Computed values

helium–chlorine neutral-atom pair in isolation, lowest electronic state found, relative to the separate atoms | scalar-relativistic Hartree-Fock (remark: not checked against measurements) | pair interaction energy at an interatomic distance of 2 Å: 0.482 eV | pair interaction energy at an interatomic distance of 2.2 Å: 0.234 eV | pair interaction energy at an interatomic distance of 2.4 Å: 0.111 eV | pair interaction energy at an interatomic distance of 2.6 Å: 0.052 eV